α-Al2O3 (R-3c), Se on O's site, neutral by r2SCAN => radial distance R of the 2 nearest Al atoms from Se 2.14 angstrom, k$_{stretch}$(Se–Al) for the 2 nearest Al atoms 18.3 eV/Å², 3rd to 4th shortest Se–Al interatomic distance 2.24 angstrom, k$_{stretch}$(Se–Al) for the 3rd–4th nearest Al 12.3 eV/Å²